{"compound": "P-3m1 SiTe2(0001) on P-4m2 AlGaAs2(112) [zincblende (110)], fit 3", "method": "r²SCAN+rVV10 with HSE06 band edges", "remark": "this method failed a lab check: a barrier's change between two metals on one substrate", "Schottky barrier Φn [eV]": 0.886, "Schottky barrier Φp [eV]": 0.864}
{"compound": "cubic rubidium telluride (110) on cubic indium phosphide (110)", "method": "r²SCAN+rVV10", "interface separation energy [J/m2]": 0.537, "shortest interatomic distance across the interface [Å]": 2.99, "potential step due to the interface dipole [eV]": -2.21}
{"compound": "monolayer GeSe on Ga(010)", "method": "r²SCAN+rVV10 with HSE06 band edges", "remark": "the sheet didn't stay whole; this method failed a lab check: a barrier's change between two contacts, against spectra", "Schottky barrier Φn [eV]": 0.971, "Schottky barrier Φp [eV]": 0.899}
{"compound": "Fm-3m ZrO2(110) on I41/a SrWO4(101)", "method": "r²SCAN+rVV10", "interface separation energy [J/m2]": 1.18, "shortest interatomic distance across the interface [Å]": 2.23, "potential step due to the interface dipole [eV]": 0.973}